Calculated properties

polar o-Hf0.5Zr0.5O2 with 6.25% of the cations replaced by Al and 1.56% of the O sites left vacant as compensation, (001) film, -3% biaxial strain, Hf15Zr15Al2O63 SQS cell, single domain, axis 1 = long axis, axis 3 ∥ P (fluorite reference) by r2SCAN+rVV10 (remark: not checked against measurements) -> C44 79 GPa, C55 85 GPa, C66 133 GPa
SrTiO3 (amorphous), reaction Sr-O + H2O → Sr-OH + H-O of one molecule with one Sr-O bond, one scissile bond of 2.76 Å picked for a low-energy TS, attacked Sr centre bearing 7 O, departing O bearing 2 Ti and 2 Sr at 93°, 95° and 135° to the scissile bond by r2SCAN+rVV10 (remark: not checked against measurements; a learned potential made the glass; other bonds change too; the search is unsure in glasses with a metal) -> pre-reaction complex (PRC) formation energy from the free gas molecule and the empty glass host -0.98 eV
hydroxylated α-Al2O3(0001), with 15.3 bridging OH per nm², reaction O-H* + Ta(NMe2)5 → O-Ta(NMe2)4* + HNMe2 (first ligand exchange), 1.37 nm² cell by r2SCAN+rVV10 (remark: other bonds change too) -> ZPE correction to the reaction energy, separated reactants → separated products -0.01 eV
a-InGaZnO4, Ga atom (bonded to 5 O; 3.00 Å from the defect) at interstitial H (charge -1; as H on metal; nearest metals Zn at 1.7 Å, In at 2.1 Å, Zn at 2.9 Å, Ga at 3.0 Å and In at 3.2 Å) by LAK on r2SCAN geometries (remark: such values missed their lab check; a learned potential made the glass; usually not the lowest form at this charge; includes a lasting rearrangement of the glass) -> nuclear quadrupole coupling constant C_Q of ⁷¹Ga 7.8 MHz
clean Ru(0001), reaction Ru(tmm)(CO)3 → Ru(tmm)(CO)2* + CO* (Ru(tmm)(CO)3 = tricarbonyl(trimethylenemethane)ruthenium) at a full inhibitor layer of 3-hexyne (bound by hexyne → C6H9* + ½ H2; 3.2 per nm²), less one molecule per cell,, 1.57 nm² supercell by rev-vdW-DF2//r2SCAN+rVV10 (remark: not checked against measurements; the inhibitors move aside, over an unknown barrier) -> E(adsorbed products) − E(separated reactants) -1.69 eV
the transition state in the aqueous cleavage of the Si-O bond of Si(OSiH3)3-OSiH3 (a cluster model of SiO2) by water (helped by H3PO4), 3 further explicit waters, etchant at 1 mol/L, direct path with no adduct; at this point: Si-O forms, Si-O breaks and 4 H transfers by B3LYP-D4/C-PCM -> d(Si–O) for the bond to the leaving group 1.835 angstrom, imaginary frequency magnitude 565 cm⁻¹, r(Si–O, forming) 1.770 angstrom, entering group–reaction centre–leaving group angle 178 deg
clean Ir(111), C atom (in C6H14NSi; bonded to 3 H and C; one of 4 alike) of reacted SiH3(NiPr2) (split into C6H14NSi (on Ir) and 3 × H (on Ir)), adsorption density 0.98 nm⁻² by r2SCAN on r2SCAN+rVV10 geometries (remark: other products may be lower) -> ground-state q_Bader(C) -0.04 e, range (max − min) of C 1s shifts over like atoms in the initial-state approximation 0.16 eV
clean Cu(111), reaction SiMe3Cl → SiMe3* + Cl* (SiMe3Cl = chlorotrimethylsilane), 0.88 nm² supercell by RPBE//r2SCAN+rVV10 (remark: r2SCAN+rVV10 missed its lab check on barriers) -> surface reaction barrier starting from the adsorbed state 1.39 eV, apparent activation energy relative to the separated reactants 1.78 eV
an isolated pair of neutral Br and La atoms, lowest electronic state found, spin-unrestricted by scalar-relativistic r2SCAN -> number of unpaired electrons (nα − nβ) at r = 0.8 Å 0.00, number of unpaired electrons (nα − nβ) at r = 0.9 Å 0.00, number of unpaired electrons (nα − nβ) at r = 1 Å 0.00, number of unpaired electrons (nα − nβ) at r = 1.1 Å 0.00, number of unpaired electrons (nα − nβ) at r = 1.2 Å 2, number of unpaired electrons (nα − nβ) at r = 1.3 Å 4
Hf(N(CH3)2)4 + SiH4 → Hf(N(CH3)2)3(SiH3) + HN(CH3)2 (silylation, gas phase) by PW6B95-D3(BJ)//ωB97X-D3(BJ) (remark: not checked against measurements) -> enthalpy of reaction at 298 K 76.5 kJ mol⁻¹
Si-O bond breaking by acid hydrolysis (H3O⁺, aqueous) in the Si(OSiH3)3-OH cluster model of SiO2, plus 3 explicit H2O, etchant conc. 1 M, proceeding associatively by LC-ωPBE-D3(BJ)/SMD//B3LYP-D4 (remark: this method missed its lab check; probably too high, as the hydronium must stay beside the bond) -> relative Gibbs energy of the pre-reactive complex (25 °C, separated reactants as zero) 37.7 kJ mol⁻¹, ΔG(INT) vs. separated reactants (adduct, 25 °C) 72.3 kJ mol⁻¹, ΔG(isolated reactants → transition state 2) for cleavage of the Si–O bond at 25 °C 78.7 kJ mol⁻¹, relative Gibbs energy of the post-reaction complex (25 °C, separated reactants as zero) 38.2 kJ mol⁻¹
gas-phase ligand exchange Ni(CH2CHCH2)Cp + Al(CH3)3 → Ni(CH2CHCH2)(CH3) + Al(CH3)2Cp by ωB97X-D3(BJ) -> entropy of the singlet transition state for step 1 of 2 relative to the separated reactants at 298 K and 1 bar -196.9 J/(mol K), zero-point part of the activation enthalpy with respect to the separated reactants in step 1 of the 2-step singlet mechanism 5.9 kJ mol⁻¹
Ca3O7Zr2 (Cmc21) by LDA (remark: this method missed its lab check) -> calculated E_gap 4.0 eV
solution-phase equilibrium [Pb(OH)(H2O)4]⁺ ⇄ [Pb(OH)2(H2O)2] + H⁺ + H2O (solvent: water) by ωB97M-V/SMD//B3LYP-D4 with 12 explicit outer waters plus a DLPNO-CCSD(T) correction found without them (remark: the same calculation in ωB97M-V/SMD missed its lab check; the method's mean absolute error on like measurements is 1.9 log units) -> pKa (25 °C) 9.0
gas-phase dissociative ionization e⁻ + Ru(cod)(CO)3 → Ru(CO)3 + cod⁺ + 2 e⁻, cod: 1,5-cyclooctadiene by PBE0-D3(BJ)//ωB97X-D3(BJ) (remark: not checked against measurements) -> thermodynamic energy threshold E_thr at 0 K 10.83 eV
gaseous IrCp(CO)(SMe2), name: carbonyl(cyclopentadienyl)(dimethyl sulfide)iridium by ωB97M-V//ωB97X-D3(BJ) -> C 2p component of the MO emptied upon vertical ionization 47 %, Ir 5d component of the MO emptied upon vertical ionization 38 %, O 2p component of the MO emptied upon vertical ionization 8 %, share of the vertical-ionization hole orbital not accounted for by the isolated atoms' occupied shells 4 %, root-mean-square (RMS) radius of the orbital from which the electron is removed in vertical ionization 2.1 angstrom
amorphous Si3N4 with 4.3 NH2 and 4.3 NH per 100 Å² of surface, reaction BuCCH → C6H10* (in which the surface's Si-N bond parts; BuCCH = 1-hexyne), 1.16 nm² surface unit cell, gas-phase pressure of 10 Pa by transition-state theory on rev-vdW-DF2//r2SCAN+rVV10 (remark: this method missed its lab check on sticking probabilities; its edge-sharing tetrahedra may be unusually reactive; one patch of a glass that a learned potential made; the slab has a lower form; with estimated vibrations) -> base-10 logarithm of the unimolecular rate constant from the adsorbed state in s⁻¹ at 250 °C -8.8
GaMe3 adsorbed on hydroxylated monoclinic HfO2(-111), with 2.3 terminal OH and 2.3 bridging OH per nm², associative (non-dissociative) adsorption at 0.76 nm⁻² by r2SCAN+rVV10 -> surface deformation energy 0.27 eV, molecular deformation energy on adsorption 0.40 eV, interaction energy (E_int) of the distorted fragments, adsorbate and surface -2.01 eV, nonlocal vdW term of the adsorption energy -0.41 eV
AlCl3 adsorbed on GaN(0001), with three Cl for every four top Ga atoms, coverage 0.95 per nm², intact by HSE06-D3//r2SCAN+rVV10 (remark: not checked against measurements; the slab has an unscreened polarization field) -> adsorption energy per half Al2Cl6 molecule consumed, free Al2Cl6 as reference 0.01 eV
the gas-phase dissociative electron attachment e⁻ + GaCl(NH2)2 → GaCl(NH2)⁻ + NH2 by PBE0-D3(BJ)//ωB97X-D3(BJ) (remark: not checked against measurements) -> thermodynamic energy threshold E_thr at 0 K 1.44 eV
the gas-phase reaction SbH2(OEt) → SbH + EtOH by PBE0-D3(BJ) (remark: not checked against measurements; the products need a change of spin) -> ΔH^‡(298 K), single step 187.8 kJ mol⁻¹, Δ‡S (one step, 298 K, 1 bar) 5 J/(mol K)
gaseous SnFI3⁻, doublet, anion of: fluorotriiodotin by ωB97X-D3(BJ) -> zero-point energy EZP 0.086 eV, lowest harmonic vibrational wavenumber 15 cm⁻¹, highest vibrational frequency in the harmonic approximation 558 cm⁻¹
YPdZn (P-62m), r2SCAN structure by GGA-PBEsol -> resistivity–mean free path product for transport along a, constant-λ approximation 19.0 ×10⁻¹⁶ Ω m², ρλ along the c axis at constant λ 9.24 ×10⁻¹⁶ Ω m², ratio λ/⟨σ⟩ of mean free path to direction-averaged conductivity (constant λ) 14.1 ×10⁻¹⁶ Ω m²
hydroxylated m-ZrO2(-111) surface (4.5 bridging OH/nm²), reaction MoCl5 → MoCl4* + Cl*, 1.33 nm² supercell by HSE06-D3(BJ)//r2SCAN+rVV10 (remark: r2SCAN+rVV10 missed its lab check on barriers; an unconfirmed saddle; other bonds change too; the saddle may be that of another motion) -> apparent activation energy relative to the separated reactants -3.42 eV